Calculated properties

crystal	symmetry	system	theory	remark	result
amorphous oxide of In and Zn in the atomic ratio 5:1	-	O atom (bonded to 4 In; 2.54 Å from the defect) at interstitial H (charge -1; as H on metal; nearest metals In at 2.0 Å, In at 2.0 Å, In at 2.7 Å, In at 3.1 Å and In at 3.2 Å)	HSE06 on r2SCAN geometries	such values missed their lab check; a learned potential made the glass; usually not the lowest form at this charge; includes a lasting rearrangement of the glass; the sign means little, as η is near 1	NQCC C_Q for ¹⁷O 2.39 MHz
zincblende AlP	F4̄3m	magnesium on the aluminum site, charge -1, no free-carrier scattering	PBEsol (partly with r2SCAN force constants) + T-matrix and Boltzmann transport	the same calculation in r2SCAN missed its lab check on dopants that give free carriers; the defect's scattering is probably a little low	κ_L at 300 K with 1 × 10¹⁷ defects/cm³ 82.6 W/mK; κ_ph (T = 300 K, n_def = 1 × 10¹⁸ cm⁻³) 82.3 W/mK; k_L (300 K, defect conc. 1e19 cm⁻³) 79.0 W/mK; 300 K lattice thermal conductivity at a defect density of 1E20 cm-3 61.6 W/mK; lattice thermal conductivity at 300 K for a defect concentration of 1 × 10²¹ cm⁻³ 31.6 W/mK
the reaction Al(CH3CH(CH2)CH3)2* + TiCl4* → Al(CH3CH(CH2)CH3)2Cl* + TiCl3* on Al-terminated γ-TiAl(110)	-	-	harmonic transition-state theory on optB88-vdW//rev-vdW-DF2	the same calculation in rev-vdW-DF2 missed its lab check on barriers; the program warned about an electronic state; a lower minimum lies just before the saddle	log10(k_f/s⁻¹) at 200 °C, per site at unit coverages 8.5; log10(k_f/s⁻¹) at 300 °C, per site at unit coverages 9.3; log10(k_f/s⁻¹) at 400 °C, per site at unit coverages 9.8
Si-terminated IrSi(011) surface with one Si atom at 2.7 Å depth replaced by I	-	axes b < a < c	RPBE on rescaled rev-vdW-DF2 geometries	the same calculation in rev-vdW-DF2 missed its lab check on pure metals; a whole plane shifted sideways, so it may depend on the slab's size	substitutional formation energy E_f (μ_I from gaseous HI minus 1/2 H₂, μ_Si from bulk solid Si) 4.52 eV
LuSi	Cmcm	0.2 at.% excess Lu	r2SCAN + transition-state theory with r2SCAN vibrations	this method missed its lab check on diffusion in compounds; a lower path may exist	E_a of Si net-transport diffusivity (not tracer) at 300 °C, ∥ c 1.26 eV; lg D of Si parallel to c at 100 °C, mass-transport diffusivity rather than tracer diffusivity, D in cm² s⁻¹ -19.7; lg D of Si parallel to c at 300 °C, mass-transport diffusivity rather than tracer diffusivity, D in cm² s⁻¹ -13.8; lg D of Si parallel to c at 400 °C, mass-transport diffusivity rather than tracer diffusivity, D in cm² s⁻¹ -12.1; pre-exponential factor of the net-transport (non-tracer) diffusion coefficient of Si along the c axis 0.002 cm²/s; activation volume ΔV* of the net-transport diffusion coefficient of Si along c (not the tracer coefficient) 0.46 atomic volumes
monoclinic ZrO₂, space group P21/c, doped with zinc (6.25% of cation sites) and containing 3.12% compensating oxygen vacancies	-	stress-free, one quasi-random Zr30Zn2O62 cell	LDA	not checked against measurements	relative energy with respect to the ferroelectric Pca2_1 phase -39.4 meV per formula unit
reaction Al(CH3)2(Cp)* → Al(CH3)(Cp)* + CH3* on Al-terminated Al3Ti(110)	-	-	rev-vdW-DF2	this method missed its lab check; no saddle was found on the path; a reactant or product has no intact minimum	E_a,app along the proposed path (gas-phase reactant as reference) -1.21 eV
the reactant complex of the gas-phase ligand exchange AlH(CH3)2 + AlH3 → AlH2(CH3) + AlH2(CH3)	-	singlet	r2SCAN-D4//ωB97X-D3(BJ)	not checked against measurements	enthalpy at 298 K with respect to the infinitely separated reactants -157.7 kJ/mol